Calculated properties

According to r²SCAN with half a core hole, an O atom (neighbours Ga at 1.92 Å (which has 5 O), In at 2.17 Å (6 O), In at 2.20 Å (5 O), In at 2.32 Å (5 O)) in amorphous phase of In-Ga-Zn-O with 3:2:1 cation stoichiometry (defect-free, quenched sample 1, 1 eV broadening, energy scale calibrated to ZnO's measured peak) (remark: such values missed their lab check; a learned potential made the glass) has an O K-edge XANES onset energy at σ = 0.25 Mb of 531.96 eV, a centroid energy of the O K-edge absorption spectrum between 528 and 548 eV of 538.67 eV, a X-ray absorption peak energy Ep (O K edge, 1st of 3 peaks) of 533.7 eV, an O K-edge XAS peak position (peak 2 of 3) of 538.4 eV and a position of the 3rd of 3 oxygen K-edge X-ray absorption peaks of 540.7 eV.